Computed values

With r2SCAN+rVV10, we obtain for orthorhombic Ba5 Ge2 Te2 (Cmce) a gap slope with pressure of -32.8 meV/GPa, a computed gap slope with log volume of 1.05 eV, a computed least direct gap slope with log volume of 1.07 eV and a hydrostatic bulk modulus of 32.0 GPa.

Calculations on PdPt5 (Cmmm) with r2SCAN yield a resistivity times mean free path along worst axis of 5.91 ×10⁻¹⁶ Ω m².